Computed values

Formula	Symmetry	Case	expt.	Functional	Remark	Result
Sc6PtGa5	No. 65	-	-	r2SCAN meta-GGA	-	principal component of the electric field gradient at the platinum site -4.36 ×10²¹ V/m²; EFG asymmetry parameter η at the Pt site 0.04
Sc2Fe3Ga4	Fmmm	-	-	r2SCAN + SOC	-	magnetic anisotropy energy density 0.20 MJ/m³; magnetocrystalline energy 0.057 meV per magnetic atom; μ₀H_K 1.2 T; κ (magnetic hardness) 1.16; theoretical maximum energy product 37 kJ/m³
Ti3W(PO4)6	R3	at 300 K	-	r2SCAN meta-GGA	-	percentage of the inverse lifetime of heat-carrying phonons due to four-phonon collisions 15; tunnelling contribution as a percentage of thermal conductivity 46
ordered Hg0.25Zn0.75O	No. 31	free holes	-	HSE06 + SOC	-	300 K Seebeck coefficient when doped to 1e+18 carriers per cubic centimeter 570 μV K⁻¹; 300 K Seebeck coefficient when doped to 1e+19 carriers per cubic centimeter 374 μV K⁻¹; 300 K Seebeck coefficient when doped to 1e+20 carriers per cubic centimeter 202 μV K⁻¹; 300 K Seebeck coefficient when doped to 1e+21 carriers per cubic centimeter 88 μV K⁻¹
MgGeAs2(101) (I-42d)/CuInSe2(101) (I-42d) junction, coincidence cell 2	-	-	-	r2SCAN+rVV10	-	interfacial separation energy per unit area 0.81 J/m^2; interface dipole potential step -0.12 eV
Ti2MnAu	No. 123	-	-	r2SCAN meta-GGA	With all its spins parallel, the crystal lies 8.9 meV per spin above this order in r2SCAN, which is far less than in the model. So its spins don't follow the model, and none of these values can be relied on	energy width of the spin-wave spectrum 358 meV; fastest spin-wave speed 29 km s⁻¹; lowest magnon velocity 15 km s⁻¹
monolayer Bi2Se3 on Bi(0001)	-	-	-	r2SCAN+rVV10 with HSE06 band edges	this method failed a lab check: a barrier's change between two contacts, against spectra	n-type Schottky barrier height -0.827 eV
VFeIr6	No. 123	-	-	r2SCAN + SOC	-	magnetic anisotropy energy density 1.58 MJ/m³; magnetocrystalline energy 1.1 meV per magnetic atom
Ti2Co7	No. 69	-	-	r2SCAN + SOC	-	magnetic anisotropy energy density 1.17 MJ/m³; magnetocrystalline energy 0.11 meV per magnetic atom; μ₀H_K 2.9 T; κ (magnetic hardness) 1.19; theoretical maximum energy product 207 kJ/m³
roquesite (copper indium sulfide)	-	geometry optimized with r2SCAN	band gap = 1.5 eV (tetragonal, direct)	G0W0 and the Wannier-Mott model, for the lowest exciton, which may be dark or indirect	with the binding by the Wannier–Mott model	calculated Eg (optical) 0.99 eV
Rb4AuH3	Pmmm	-	-	r2SCAN+rVV10	-	principal component of the electric field gradient at the gold site -3.07 ×10²¹ V/m²; EFG asymmetry parameter η at the Au site 0.50; Au quadrupolar coupling constant CQ (absolute value) 40.6 MHz; max. NQR freq. (Au) 21.1 MHz
Hf2FeCo	No. 123	-	-	r2SCAN + SOC	-	m_orb(Hf) for M ∥ c -0.027 μB; Hf orbital moment for magnetization along the a axis -0.028 μB
AuSn–AlAs(001) interface	-	-	-	r2SCAN meta-GGA	-	specific interface energy γi 0.71 J/m^2
MgMn2AlGe2	No. 99	-	-	r2SCAN + SOC	-	m_orb(Mn) for M ∥ c 0.014 μB; Mn orbital moment for magnetization along the a axis 0.019 μB
NiAuS2	No. 194	197Au Mössbauer spectrum	-	r2SCAN meta-GGA	-	quadrupole splitting ΔEQ of Au -4.78 mm/s; principal component of the electric field gradient at the gold site -45.1 ×10²¹ V/m²; EFG asymmetry parameter η at the Au site 0.00
GdClF2	No. 63	-	-	r2SCAN + SOC	-	m_orb(Gd) for M ∥ c 0.014 μB; Gd orbital moment for magnetization along the a axis 0.014 μB
CsCoFe2Cl8	P-1	-	-	HSE06 hybrid DFT	-	calculated band-gap energy 0.47 eV
KPbMnCl5	C2/c	-	-	r2SCAN + SOC	-	m_orb(Mn) for M ∥ [1 0 0.12] 0.005 μB; m_orb(Mn) for M ∥ b 0.005 μB
NbRu2Ir	No. 123	-	-	r2SCAN meta-GGA	-	Ru quadrupolar coupling constant CQ (absolute value) 12.5 MHz; max. NQR freq. (Ru) 3.33 MHz; principal component of the electric field gradient at the iridium site -4.01 ×10²¹ V/m²; EFG asymmetry parameter η at the Ir site 0.00; Ir quadrupolar coupling constant CQ (absolute value) 79.1 MHz; max. NQR freq. (Ir) 39.6 MHz
CdSnP2(101) (I-42d)/ZnSnP2(101) (I-42d) junction, coincidence cell 3	-	-	-	r2SCAN+rVV10	-	interface dipole potential step -0.59 eV
Ba3(VO)2(PO4)4	No. 2	La(Ba), chemical potentials from equilibrium with the compound's decomposition products, position 2i, (x, y, z) = (0.42, 0.79, 0.41)	-	r2SCAN with HSE06 band edges	further charges may be stable	defect formation energy at the valence band maximum (q = +1) -1.23 eV; defect formation energy at the valence band maximum (q = 0) 0.96 eV
NaOsH2Br8	C2/m	189Os Mössbauer spectrum	-	r2SCAN+rVV10	-	δ(Os) relative to the ¹⁸⁹Ir source 0.30 mm/s; nuclear quadrupole coupling constant of osmium -4.85 mm/s; principal component of the electric field gradient at the osmium site -6.80 ×10²¹ V/m²; EFG asymmetry parameter η at the Os site 0.74
Cu2AuAsS4	No. 121	-	-	r2SCAN meta-GGA	-	Au quadrupolar coupling constant CQ (absolute value) 165 MHz; max. NQR freq. (Au) 82.4 MHz
LaMg3(111) (Fm-3m)/HfO2(111) (Fm-3m) junction	-	-	-	r2SCAN+rVV10	this method failed a lab check: work of separation	work of separation (WoS) 0.85 J/m^2